| Crystal | Case | Method | Remark | Average distance between the defect S atom and 3 neighboring Si atoms [Å] |
|---|---|---|---|---|
| 4H-SiC | defect pair of S at the C position and a C monovacancy, 4H, q = 0, C1 defect symmetry | PBEsol at r2SCAN's lattice | the structure may be metastable in r2SCAN | 2.173 |